Calculated properties

We ran HSE06 on F6HgInMo in P312, No. 149 (remark: doubtful: two programs disagree under PBEsol) and found that its mass density is 4.091 g/cc, its cell length c is 5.056 angstrom and its ⟨d⟩ from the Hg site to its 6 NNs is 3.143 angstrom.
When Y3Sc2In2N7 in R-3m is calculated with optB88-vdW (remark: doubtful: it includes the strain energy of another functional's geometry), the E_form is -1.40 eV/atom.
When Cd3GeI8 in R-3m, No. 166 is calculated with r2SCAN+rVV10, the me* is 0.42 mₑ.
We ran WC on CSb2Sc2Y2 in I4/mmm, No. 139 and found that its DOS within ~0.2 eV of EF is 0.938 states/eV per atom.
When Hf5Se12Sn in F222, No. 22 is calculated with HSE06 (remark: doubtful: it includes the strain energy of another functional's geometry), the mixing energy relative to SnSe2 and HfSe2 in the Fdd2 structure is 41.49 meV/atom.
We ran optB88-vdW on NV2Zn in R-3m, No. 166 and found that its DOS within ~0.2 eV of EF is 0.655 states/eV per atom and its average electron speed at the Fermi level is 2.902 10⁵ m/s.
When S2Se4W2Zr in C2, No. 5 is calculated with HSE06 (remark: doubtful: it includes the strain energy of another functional's geometry), the E_form is -0.71 eV/atom.
When Rb2LiYI6 in Fm-3m (on the lattice of Cs2LiYI6) is calculated with WC (remark: without LO-TO splitting), the maximum zone-center phonon frequency (no LO-TO splitting) is 241 1/cm.
We ran PBEsol on S2SeTe3Zn6 in P3m1, No. 156 and found that its cell volume per atom is 24.0 Å^3/atom.
We ran r2SCAN+SOC on IrN2Pb2Rh in Pmmm, No. 47 and found that its cell volume per atom is 18.8 Å^3/atom.
When Y2AuZn in P4/mmm is calculated with MACE-MPA-0 (machine-learned potential), the bulk elastic modulus is 69 GPa.
We ran PBEsol on BeCdSeTe2Zn in C2, No. 5 (remark: without LO-TO splitting) and found that its maximum zone-center phonon frequency (no LO-TO splitting) is 465 1/cm.
When O4Sn3Zn in Amm2, No. 38 is calculated with rVV10, the hole conductivity effective mass (directional harmonic mean) is 0.856 mₑ, the shear modulus (VRH average) is 18.39 GPa, the Hill-averaged Young's modulus is 46.67 GPa and the Poisson's ratio (Hill) is 0.269.
When LaPSeSr in R3m, No. 160 (-0.8% biaxial strain in the (0001) plane) is calculated with r2SCAN, the static dielectric constant ε0 is 17.9.
We ran PBEsol on B4MoNbTi2 in Amm2, No. 38 and found that its E_form is -0.88 eV/atom.
We ran optB86b-vdW+SOC on L21 MnRu2Sn (remark: not the ground state) and found that its net magnetic moment μ is 0.77 μ_B/atom.
We ran PET-MAD-S 1.6 (machine-learned potential) on B2 AlPd (+2.4% biaxial strain in the (001) plane) (remark: without LO-TO splitting) and found that its maximum zone-center phonon frequency (no LO-TO splitting) is 230 1/cm.
When Ru3Ti5 in P4/mmm, No. 123 is calculated with MACE-MPA-0 (machine-learned potential), the bulk elastic modulus is 189 GPa.
When Al2InSrZn in Imm2, No. 44 is calculated with HISS, the calculated E_gap is 0.00 eV.
We ran PET-OMat-S (machine-learned potential) on GeSc2SiTi2 in Imma, No. 74 and found that its shear modulus (VRH average) is 51.85 GPa, its Hill-averaged Young's modulus is 131.7 GPa, its maximum phonon frequency at Γ (simulation cell) is 316.5 1/cm, its mixing energy relative to ScTiSi and ScTiGe in the P4/nmm structure is 0.771 meV/atom, its Poisson's ratio (Hill) is 0.270 and its polycrystalline longitudinal sound velocity is 6.183 km s⁻¹.
We ran PBEsol on CdSn3Te4 in P4/mmm and found that its cell volume per atom is 30.0 Å^3/atom.
When Si3Sn5 in Pm, No. 6 is calculated with PBEsol, the lowest zone-centre optic mode frequency (negative when imaginary) is 27.46 1/cm.
When Ga2Zr in Cmcm, No. 63 is calculated with LDA (remark: doubtful: it includes the strain energy of another functional's geometry), the E_form is -0.49 eV/atom.
We ran HSE06 on K2NiF4-type Rb2MgF4 in I4/mmm (+3% uniaxial strain along [100], other dimensions held) and found that its calculated E_gap is 8.28 eV.
When MgN4SnY2 in I-42m, No. 121 is calculated with PET-OMat-S (machine-learned potential), the lowest zone-centre optic mode frequency (negative when imaginary) is 159.5 1/cm.
We ran rSCAN on Al2Se2Te in I41md (-1.5% uniaxial strain along [100]) and found that its cell volume per atom is 28.5 Å^3/atom.
We ran r2SCAN on C2K2MgO6 in R-3m, No. 166 and found that its cell volume per atom is 11.9 Å^3/atom.
When CaPPd2Si in I4mm, No. 107 is calculated with PBEsol+DMFT, the largest paramagnetic-state d-shell local moment at long times is 0.022 μ_B, the highest instantaneous on-site magnetic moment of the d electrons is 0.702 μ_B and the quasiparticle mass enhancement factor m*/mb is 1.014.
When O3SnSr in Imma, No. 74 is calculated with r2SCAN+D3(BJ) (remark: without LO-TO splitting), the maximum zone-center phonon frequency (no LO-TO splitting) is 775 1/cm.
When C4Si3Ta in R3m, No. 160 is calculated with LAK (remark: doubtful: it includes the strain energy of another functional's geometry), the E_form is -0.10 eV/atom.
We ran evGW0@r2SCAN on CsLiMnTe2 in I-4m2 (remark: not the ground state) and found that its calculated E_gap is 3.00 eV.
We ran LDA on Cd4HgSTe4 in R3m, No. 160 and found that its E_form is -0.35 eV/atom.